Calculated properties

CaAuAs, (112̄0)-oriented slab, around 11 Å in thickness, indices relative to the ordered structure's axes; DFT-r2SCAN; computed band gap 0.00 eV
Cd5S3Se2 (C2), neutral Se-on-S antisite (site 1 of 2), 30-atom cell, from the pure elements; WC (remark: doubtful: it includes the strain energy of another functional's geometry); ΔEf 0.33 eV
Ti₂SiN (P6₃/mmc, #194), point defect N_{Si}×, supercell of 32 atoms; DFT-PBEsol; density of states within about 0.4 eV of the Fermi energy 0.442 states/eV per atom
ScNiC₂, (100)-oriented slab, approximately 8 Å thick, with Cu on the outermost Ni sites; DFT-PBEsol; net magnetic moment μ 0.03 μB/atom
HfCoSi (Pnma), Cd substituting for Hf, 1 in 8; DFT-PBEsol; substitution energy 2.71 eV
sulvanite-type copper vanadium telluride (P4̄3m, #215), point defect Pt_{Cu}, 1/12 substitution; DFT-PBEsol; computed largest energy gap near the Fermi level 0.391 eV; computed energy of the lowest unoccupied state relative to the highest occupied state 0.000 eV
YFBr₂ (Immm, #71), 2D slab, 3L; HSE06+D3; EA 3.35 eV
PdSn₅ (Fmmm, #69), point defect Co_{Pd}, 1/4 substitution; DFT (LDA); density of states within about 0.4 eV of the Fermi energy 0.512 states/eV per atom
Lu2VBiO8 (I-4); CHGNet 0.3.0 (machine-learned potential); highest Gamma-point phonon wavenumber of the calculated cell 688.4 cm⁻¹
FrAg₂CuTeS (Cm, #8); DFT-HSE06; alloy formation enthalpy from the C2/m parent compounds FrAg₂CuTe₂ and FrAg₂CuS₂ 6.889 meV atom⁻¹
Nb₂WVS₈ (Pmm2, #25); SevenNet-l3i5 (machine-learned potential) (remark: doubtful: it includes the strain energy of another functional's geometry); enthalpy of formation -0.91 eV atom⁻¹
La₂ScPdO₆ (C2/m, #12); DFT-r2SCAN; lattice constant a 10.05 angstrom; b-axis length 5.575 angstrom; cell length c 5.655 angstrom
Zr3Sn (Pm-3m), (111) surface, 7.6 Å film; r2SCAN+SOC; work function 4.04 eV
TaWMoN3 (P3), Sb substituting for Mo, 1 in 6; r2SCAN+rVV10+SOC (remark: doubtful: it includes the strain energy of another functional's geometry); substitution energy 3.69 eV
Ta2NbVO10 (P-4m2); DFT-r2SCAN; crystal density 5.775 g/cm³; mean nearest-neighbour (NN) spacing 1.795 angstrom; lattice constant a 6.937 angstrom; cell length c 3.978 angstrom; average distance between V and its 4 nearest neighbours 1.725 angstrom; average distance between Nb and its 4 nearest neighbours 1.831 angstrom
AgZnInTe₃ (Cm, #8); PET-OMat-S (machine-learned potential); bulk modulus B 37 GPa
Ti₂Pd₅ (P1̄, #2), point defect Mn_{Ti}, 1/8 substitution; DFT-r2SCAN; lattice constant a 4.701 angstrom; b-axis length 6.715 angstrom; cell length c 7.197 angstrom; ⟨dNN⟩ (dopant site, 12-fold coordination) 2.782 angstrom; atomic volume change ΔΩ/Ω0 -0.212 %
PdW₁₅ (R3̄m, #166), dopants close together; PET-MAD-S 1.6 (machine-learned potential); pair interaction energy (negative = attractive) -0.349 eV
Mg₆Ag₂Ga (P3̄m1, #164), point defect Ga_{Ag}×, pure-element reservoirs, 36-atom supercell; AM05 (remark: doubtful: it includes the strain energy of another functional's geometry); ΔEf 0.26 eV
Rh₈Pd (I4/mmm, #139), (110)-oriented surface, d_slab = 11.4 Å; DFT-HSE06; density of states within about 0.2 eV of the Fermi energy 1.003 states/eV per atom
Al₂Si₂O₇ (P2₁/c, #14), (010)-oriented surface, d_slab = 4.7 Å; N12-SX; ionisation energy 8.58 eV
IrZn₂Ge, (0001)-oriented slab, slab thickness of about 8 Å, indexed in the ordered cell, Zn atoms nearest the surface replaced with Cd; DFT-PBEsol; mean nearest-neighbour (NN) spacing 2.553 angstrom; separation of the outermost nuclei along the surface normal 7.115 angstrom; first-neighbor distance from a substitutional site to the film's host atoms 2.827 angstrom
CaNi4B (P6/mmm); MS-PBEl; density of states within about 0.4 eV of the Fermi energy 0.943 states/eV per atom
SrAgCu (I4̄m2, #119), (100)-oriented surface, d_slab = 8.5 Å; DFT-HSE06; density of states within about 0.2 eV of the Fermi energy 0.458 states/eV per atom